Simulation summary

Calculations on adsorbed PH$_3$ on bare Ni(111) (intact molecule, surface coverage 1.20 nm^-2) with RPBE (remark: at best metastable, as a reacted form is lower in r2SCAN+rVV10) yield a shortest bond from adsorbate P to surface Ni of 2.15 Å.